Computed values

* hydroxylated m-HfO2(-111) with terminal and bridging OH coverages of 2.3 and 2.3 nm⁻², surface O atom (bonded to 3 Hf, and to Mo of the adsorbate; 1.1 Å below the adsorbate-free surface's top heavy atom) beside intact adsorbed MoF6, coverage 0.76 per nm²: r2SCAN on r2SCAN+rVV10 geometries (remark: partly dissociated, with a bond stretched by over 18%) ground-state QTAIM charge of O -1.18 e, q_Bader(O) with the core hole (hole charge included) -0.77 e
* amorphous form of InGaZnO4, O atom (bonded to 1 In and 2 Ga; 2.43 Å from the defect) at an O vacancy (charge +2; the missing O was bonded to 3 In and 1 Ga; nearest metals Ga at 2.1 Å, In at 2.3 Å, In at 2.4 Å, In at 2.5 Å and Zn at 3.1 Å): DFT (r2SCAN) (remark: not checked against measurements; a learned potential made the glass; includes a lasting rearrangement of the glass; without the cell's charged background, about 0.2 eV higher per unit of positive charge; with the core hole its sign may differ) O 1s binding energy shift without final-state effects, relative to the O average in the defect-free film 0.24 eV, O 1s BE shift (initial state only, same atom, defective minus pristine) 0.53 eV
* gaseous SnH3(NEt2), name: (diethylamido)trihydridotin: ωB97M-V//ωB97X-D3(BJ) (remark: the ion is at best metastable) weight of Sn-centered 5p orbitals in the relaxed anion's excess-electron orbital 40 %, weight of N-centered 2p orbitals in the relaxed anion's excess-electron orbital 19 %, weight of H-centered 1s orbitals in the relaxed anion's excess-electron orbital 17 %, weight of Sn-centered 5s orbitals in the relaxed anion's excess-electron orbital 15 %, fraction of the relaxed anion's excess-electron orbital outside the occupied free-atom shells 4 %, r_rms of the extra electron's orbital in the relaxed anion 2.3 Å
* reaction Al(C2H5)3Cl* + ScCp2* → Sc(C2H5)Cp2* + Al(C2H5)2Cl* on Al/Sc-terminated Al3Sc(111): harmonic transition-state theory on rev-vdW-DF2 (remark: this method missed its lab check on barriers; close to its periodic image, so may depend on the cell's size; only an estimate, as no saddle converged) log10(kf/s⁻¹) at 200 °C, per site at unit coverages 3.7, log10(kf/s⁻¹) at 300 °C, per site at unit coverages 4.8, log10(kf/s⁻¹) at 400 °C, per site at unit coverages 5.6, log10 of the reverse reaction rate per site in s⁻¹ at unit coverages and 300 °C 3.8